Computed values

crystal & symmetry & system & method & remark & result \\
\hline
a free-standing (100) film of 8 cation layers cut from rock salt (Fm-3m) ZnO & - & 2×2 cell, with 4 H2O taken up on each face per 36 Å² cell & LDA on r²SCAN+rVV10 geometries & the same calculation in r2SCAN+rVV10 missed its lab check & E$_{surf}$ (mean of both faces, relative to the crystal and free H2O at 0 K) -1.13 J/m^2; ΔE$_{ads}$ per H$_{2}$O vs. the bare slab (exothermic if negative) -1.187 eV \\
O-doped cubic BN (F-43m) with 1.56% of the N sites substituted (1.3×10²¹ cm⁻³) & - & periodic array of neutral dopants, at the undoped r2SCAN lattice, no spin-orbit coupling & HSE06 on r²SCAN geometries & not checked against measurements & energy of the lowest split conduction-band-edge level in the doped crystal relative to the undoped edge -0.494 eV; Bloch spectral weight of the lowest-lying level of the split CB edge 30 %; change in energy on doping of the second-lowest level arising from the conduction band edge splitting 0.003 eV; spectral weight of the second-lowest level of the split conduction band edge 67 % \\
α-Ga$_{2}$O$_{3}$ (R-3c) with In at 3.12% of the Ga positions and a dopant density of 1.3 × 10²¹ /cm³ & - & periodic array of neutral dopants, at the undoped r2SCAN lattice, no spin-orbit coupling & HSE06 on r²SCAN geometries & this method missed its lab check & calculated change in the gap between the host-like VBM and CBM on doping 0.009 eV \\
ordered Hf$_{0.5}$Zr$_{0.5}$O$_{2}$ & Pc, monoclinic & Sc$_\text{Hf}$–H$_\text{i}$ pair, net spin 1 μB at charge +1 and 0 μB at charge 0, in a metastable form at charge +1 & r²SCAN & one charge would lose its carrier to a band; the host also self-traps holes; such energies were too low in their lab check & vertical valence-band-to-defect transition energy, initial charge +1 0.81 eV \\